Simulation summary

[r2SCAN+rVV10] a single Co adatom on one layer of pseudomorphic Al on Ru(0001) (remark: this method missed its lab check on metal adatoms; functionals disagree on its spin; the added element's arrangement is assumed): Ead, free-atom reference (negative for exothermic adsorption) = -3.354 eV
[transition-state theory on ωB97M-V//r2SCAN+rVV10] amorphous SiO2 with 4.1 OH per 100 Å² of surface, reaction O-[C4H12NSi]* + HfCp2Me2 → O-Hf(C5H5)2Me* + [C4H12NSi]Me (HfCp2Me2 = bis(cyclopentadienyl)dimethylhafnium) at a full inhibitor layer of bis(dimethylamino)dimethylsilane (bound by SiMe2(NMe2)2 + H* → SiC4H12N* + C2H7N; 2.1 per nm²), less one molecule per cell,, 1.45 nm² cell, gas at 10 Pa (remark: not checked against measurements; a higher saddle may lie on the way; from a constrained structure, not a true saddle; one patch of a glass that a learned potential made; the reference layer relaxed to a lower form; the slab has a lower form; with estimated vibrations): lg(r_net / s⁻¹) per site, competing pathways excluded, T = 150 °C = -27.2, lg(r_net / s⁻¹) per site, competing pathways excluded, T = 250 °C = -22.3, lg(r_net / s⁻¹) per site, competing pathways excluded, T = 350 °C = -19.0
[r2SCAN meta-GGA] Al (space group Fm-3m), Cu-S complex (substitutional Cu and off-center substitutional S on two Al sites), 108-site supercell, 4.10 Å apart, on lattice sites 4.88 Å apart, sharing 2 host neighbours, S beside 3 Al: change in total relaxation volume on association of the two defects = 0.9 Å3, largest shift in position of any host atom = 0.14 Å, Bader charge on Cu = -0.89 e, d_min(Cu-Al) = 2.67 Å, off-centre shift of copper relative to its lattice site = 0.09 Å, Bader charge on S = -1.80 e
[r2SCAN+rVV10] 180° domain wall lying on (10-10) in R3c LiNbO3, the X wall, at +2% biaxial strain across the polar axis: avg. Li bond length, mid-domain = 2.173 Å, avg. Nb bond length, mid-domain = 2.009 Å, average lithium bond length at the domain wall = 2.197 Å, average niobium bond length at the domain wall = 1.999 Å, mean Li bond length at the transition state for domain-wall motion = 2.188 Å, mean Nb bond length at the transition state for domain-wall motion = 1.995 Å
[rev-vdW-DF2] MoCl3 adsorbed on Mo(110) (remark: this method missed its lab check on binding energies; some starts fell apart, so it may be short-lived): harmonic Gibbs free energy of adsorption at 10 Pa and 200 °C = -3.48 eV, harmonic Gibbs free energy of adsorption at 10 Pa and 300 °C = -3.19 eV, harmonic Gibbs free energy of adsorption at 10 Pa and 400 °C = -2.90 eV
[r2SCAN-D4//ωB97X-D3(BJ)] gas-phase dissociative ionization e⁻ + SiMeF3 → SiMeF2 + F⁺ + 2 e⁻ (remark: not checked against measurements): reaction threshold energy from thermochemistry at 0 K = 24.42 eV
[r2SCAN meta-GGA] the Σ39 (752)[-111] symmetric tilt grain boundary in CsCl-type NiAl (remark: not checked against measurements; the cut leaves faces that lie above the crystal's plain ones): W_sep = 2.97 J m-2
[r2SCAN meta-GGA] antipolar Pbca phase of HfO2 with 12.5% cation-site Al and 6.25% anion-site F substitution, stress-free, one quasi-random Hf28Al4O60F4 cell (remark: not checked against measurements): smallest pseudocubic lattice constant = 4.997 Å, median of the three pseudocubic lattice parameters = 5.035 Å, max(apc, bpc, cpc) = 5.219 Å
[HSE06 on r2SCAN+rVV10 geometries] bilayer HfS2 with parallel AbC AbC stacking, sites lettered from the bottom, anions in capitals (remark: not checked against measurements): VBM at Γ relative to the vacuum level above = -6.995 eV, share of the VBM partial charge density in layer 1 from the bottom = 50 %, share of the VBM partial charge density in layer 2 from the bottom = 50 %, conduction band minimum at M relative to the top vacuum level = -4.964 eV, layer-resolved CBM weight (layer 1, numbered bottom to top) = 50 %, layer-resolved CBM weight (layer 2, numbered bottom to top) = 50 %
[LAK on r2SCAN geometries] amorphous In-Ga-O with In:Ga = 1:1, In atom (bonded to 5 O; 3.35 Å from the defect) at an O vacancy holding two H (charge +2; as one H on metal and a hydroxyl; the missing O was bonded to 1 In and 2 Ga; nearest metals In at 2.0 Å, Ga at 2.2 Å, Ga at 2.2 Å, Ga at 3.2 Å and In at 3.3 Å) (remark: such values missed their lab check, which had only other elements; a learned potential made the glass; the structure isn't a minimum in HSE06): ¹¹⁵In NQCC (C_Q) = -228 MHz
[PBEsol ΔSCF on r2SCAN+rVV10 geometries] AlN(0001), with three F for every four top Al atoms, Al atom (in C2H6Al; bonded to 2 C, and to 2 F of the surface) of reacted AlMe2Cl (split into C2H6Al (on Al and F) and Cl (on Al)), coverage 1.00 per nm² (remark: not checked against measurements; the slab has an unscreened polarization field; other products may be lower): Al 2p3/2 core-electron binding energy shift (ΔCEBE) relative to Al attached to 2 C and Cl in an isolated (CH3)2AlCl molecule = 0.93 eV
[r2SCAN+rVV10] antipolar Pbca HfO2 (001) slab in vacuum (6 cation layers), indexed on a 10.0 × 5.2 × 5.0 Å cell, with 2 × (O replaced by 2 F) on each face per 52 Å² cell (remark: not checked against measurements): layer-resolved ECoN averaged over both slab faces, cation layer 1 from the surface = 5.7, layer-resolved ECoN averaged over both slab faces, cation layer 2 from the surface = 6.8, layer-resolved ECoN averaged over both slab faces, cation layer 3 from the surface = 6.8
[ωB97M-V/SMD//B3LYP-D4] wet chemical oxidation of the Si-Si bond in silicon (cluster model Si(SiH3)2(OH)-SiH3) by aqueous HO2⁻, 2 further explicit waters, etchant at 1 mol/L, multistep oxidation (remark: this method missed its lab check): Δ‡G at 25 °C (greatest increase from the reactants or any preceding local minimum) = 21.9 kJ/mol, decadic logarithm of the Eyring–Polanyi rate per bond in s⁻¹ at 25 °C with etchant at 1 mol dm⁻³ = 8.9, log10 k_Eyring (second order, per bond, k in L mol⁻¹ s⁻¹, dilute limit, 25 °C) = 9.7
[HSE06-D3//r2SCAN+rVV10] MoOCl4 adsorbed on Si(100)-(2×1), with one H on each dimer atom, coverage 0.85 per nm², intact (remark: not checked against measurements; partly dissociated, with a bond stretched by over 18%; at best metastable, as a reacted form is lower in r2SCAN+rVV10; a bond of the surface opens): adsorption energy (negative if bound) = -1.86 eV
[ωB97X-D3(BJ)] gaseous SiO2⁺, doublet, cation of: silicon dioxide: shortest center-to-ligand Si-O distance = 1.491 Å, center-to-ligand d_max(Si–O) = 1.615 Å, ∠O–Si–O = 180 deg
[HSE06 hybrid DFT] alpha-Al2O3 (space group R-3c), Ge on Al's site next to a vacancy of O, in its lowest form at each charge (remark: not checked against measurements): (0/-) thermodynamic transition level above the valence band edge = 6.02 eV, pressure derivative of the (0/-1) level position above the valence-band maximum = 24 meV/GPa, pressure dependence of the (0/-1) level depth below EC, d(EC − ET)/dP = 27 meV/GPa
[r2SCAN meta-GGA] Si3N4 (space group P63/m), β-Si3N4-type structure, in shear on (0001) along [-12-10], other stresses relaxed: strain normal to the shear plane at 1.4% shear strain = 0.0 %, strain normal to the shear plane at 3.5% shear strain = -0.1 %, strain normal to the shear plane at 7% shear strain = -0.2 %, strain normal to the shear plane at 10.5% shear strain = -0.5 %, strain normal to the shear plane at 14% shear strain = -0.9 %, strain normal to the shear plane at 17.5% shear strain = -1.4 %
[r2SCAN+rVV10] tetragonal (P42/nmc) ZrO2 with Ca on 6.25% of the cation sites and compensating vacancies on 3.12% of the O sites, stress-free, one quasi-random Zr30Ca2O62 cell (remark: the cell is held, and may deform if free): effective polar optical phonon frequency = 218 cm^-1
[rev-vdW-DF2] AlH(N(CH3)2)2 adsorbed on Al-terminated Al3Ta(110) (remark: this method missed its lab check): adsorption energy E_ads (negative = bound) = -3.03 eV, energy of formation from Al(s), CH4(g), NH3(g) and H2(g) = 0.62 eV
[LAK on r2SCAN geometries] amorphous 2:1:2 indium-gallium-zinc oxide, Zn atom (bonded to 4 O; 2.41 Å from the defect) at an O vacancy holding one H (charge -1; as H on metal; the missing O was bonded to 2 In and 2 Zn; nearest metals Zn at 2.0 Å, In at 2.1 Å, In at 2.3 Å, Zn at 2.4 Å and Ga at 2.7 Å) (remark: such values missed their lab check; a learned potential made the glass; it may ionize in a larger cell; metals trap two of the electrons, and in HSE06 such forms are almost never as stable as charge +1): ⁶⁷Zn C_Q = 21.2 MHz
[DFT-LDA] tetragonal (P42/nmc) HfO2 co-doped with 12.5 at.% La and 12.5 at.% Nb (cation basis), stress-free, one quasi-random Hf24La4Nb4O64 cell (remark: not checked against measurements): smallest pseudocubic lattice constant = 5.087 Å, median of the three pseudocubic lattice parameters = 5.097 Å, max(apc, bpc, cpc) = 5.140 Å
[r2SCAN with a full core hole] InGaZnO4 in the amorphous state, O atom (neighbours Zn at 1.97 Å (which has 4 O), Ga at 1.99 Å (5 O), In at 2.13 Å (5 O), Zn at 2.16 Å (5 O)), defect-free, quenched sample 2, 1 eV broadening, energy scale calibrated to ZnO's measured peak (remark: not checked against measurements; a learned potential made the glass): O K-edge absorption intensity at the top of peak 1 of 4 (as a cross section) = 0.82 Mb, cross section at the 2nd of 4 maxima in the O K-edge NEXAFS = 1.23 Mb, photoabsorption cross-section σ at the 3rd of 4 O K-edge peaks = 0.73 Mb, O K-edge XAS intensity at the top of peak 4 of 4 (as a cross section) = 0.67 Mb
[detailed balance with unit sticking on r2SCAN+rVV10//rev-vdW-DF2] CH3NC(CH3)NCH2/Ni(111) (remark: the same calculation in rev-vdW-DF2 missed its lab check on binding energies): log10 of the thermal desorption rate constant k_des in s⁻¹ at 200 °C = -12.5, log10 of the thermal desorption rate constant k_des in s⁻¹ at 300 °C = -7.1, log10 of the thermal desorption rate constant k_des in s⁻¹ at 400 °C = -3.3
[r2SCAN meta-GGA] C vacancy near the SiO2/4H-SiC(0001) and (000-1) interfaces, 1.3 Å into the 4H-SiC from interface 1, the Si face, (0001), of 4H-SiC against SiO2, at a site bonded to 4 Si (remark: one site in one model; includes a wider rearrangement of the stack; the same calculation in HSE06 missed its lab check): effective correlation energy U for defect charge q = -1 = -0.02 eV